Computed values

In2GaAlP4 (P-4m2), -0.5% biaxial strain in the (001) plane by GLLB-SC -> theoretical smallest direct gap 2.343 eV
InGaPAs (Pm), -1.5% biaxial strain in the (100) plane by DFT (PBEsol) -> theoretical smallest direct gap 0.298 eV
PdCs2C2 (P-3m1) by GW (G0W0@PBE) -> theoretical smallest direct gap 2.406 eV
PbFCl-type yttrium oxychloride, -1.5% biaxial strain in the (001) plane by GW (G0W0@PBEsol) -> theoretical smallest direct gap 6.569 eV